DFT (PBEsol) run on TaMnCo2 in Fm-3m (remark: without LO-TO splitting) finished: maximum zone-center phonon frequency (no LO-TO splitting) = 253 cm-1